Computed values

Q: What does DFT-PBEsol give for Ni diffusion along the coincident-site Rh(111)/Al₂O₃(0001) heterointerface (Al-terminated α-Al₂O₃) (3:1 supercell match, relative rotation 30°, with the strain (-2.2% and -2.2%) applied to Al₂O₃) (remark: the same calculation in r2SCAN missed its lab check; an idealized interface; the cell's two interfaces act on each other across the thin layer)?
A: The segregation energy relative to the most stable site in bulk Rh (negative = favourable) is -0.17 eV.

Task: estimate the DFT-r2SCAN result for carbon at a coherent Σ3 (111)[1-10] twin boundary in face-centered cubic rhodium (1.33 at/nm² of solute) (remark: this method missed its lab check; the solute's site lies off the boundary plane).
Answer: segregation energy at the most stable site, relative to the most stable site in bulk Rh (negative = bound) 0.00 eV

Q: What does RPBE give for interfacial diffusion of Nb along the Ti-terminated Rh(111)–TiN(111) coincidence boundary (16:13 supercell match, relative rotation 13.9°, with the strain (-0.4% and -0.4%) applied to TiN) (remark: the same calculation in r2SCAN missed its lab check; an idealized interface; metastable, as the host can rebuild around the defect)?
A: The segregation energy relative to the most stable site in bulk Rh (negative = favourable) is 0.13 eV.

Q: What does DFT-PBEsol give for diffusion of Ga along the Rh(111)–α-quartz SiO₂(0001) coincidence boundary, SiO₂ being O-terminated (13:4 supercell match, relative rotation 13.9°, with the strain (-1.5% and -1.5%) applied to SiO₂) (remark: the same calculation in r2SCAN missed its lab check; an idealized interface)?
A: The segregation energy relative to the most stable site in bulk Rh (negative = favourable) is -0.83 eV.